Calculated properties

compound  symmetry  theory  ρ_calc [g cm⁻³]  nearest-neighbor distance averaged over all atoms [angstrom]  lattice parameter along the a axis [angstrom]  unit-cell edge length b [angstrom]  unit-cell edge length c [angstrom]  β angle of the conventional unit cell [°]  expt.
GeO₂ (germanium dioxide)  C2/m  PBE  5.124  1.818  11.33  3.738  6.644  105.5  GeO2 (tetragonal, P42/mnm): density = 6.24 g/cm³